First-principles data

Calculations on the dissociation of adsorbed Al(CH3)Cl into adsorbed Al(CH3) and Cl on Rh(100) with harmonic transition-state theory on RPBE//rev-vdW-DF2 (remark: the path may rise further; only an estimate, as no saddle converged) yield a log10 of the forward rate constant in s⁻¹ at 200 °C of 7.3, a log10 of the forward rate constant in s⁻¹ at 300 °C of 8.2, a log10 of the forward rate constant in s⁻¹ at 400 °C of 8.8 and a log10 of the backward rate constant in site⁻¹ s⁻¹ at 300 °C and unit coverages of 3.7.
Calculations on the reaction HCOOH* → COOH* + H* on Ru(0001) precovered with 0.6 cymene per nm² (1.59 nm² cell, cymene: p-cymene) with harmonic transition-state theory on RPBE//rev-vdW-DF2 yield a log10 of the forward rate constant in s⁻¹ at 200 °C of 8.6, a log10 of the forward rate constant in s⁻¹ at 300 °C of 9.2, a log10 of the forward rate constant in s⁻¹ at 400 °C of 9.7 and a log10 of the backward rate constant in site⁻¹ s⁻¹ at 300 °C and unit coverages of 3.1.
Calculations on the reaction Ir(MeCp)(cod)* → Ir(cyclo[C(CH2)CHCHCHCH])(cod)* + H* on Ir(211) (cod: 1,5-cyclooctadiene) with harmonic transition-state theory on r2SCAN+rVV10//rev-vdW-DF2 (remark: the same calculation in rev-vdW-DF2 missed its lab check on barriers; an adsorbate's ring lies on the surface, and has nearly left its metal) yield a log10 of the forward rate constant in s⁻¹ at 200 °C of 9.3, a log10 of the forward rate constant in s⁻¹ at 300 °C of 9.9, a log10 of the forward rate constant in s⁻¹ at 400 °C of 10.4 and a log10 of the backward rate constant in site⁻¹ s⁻¹ at 300 °C and unit coverages of -1.2.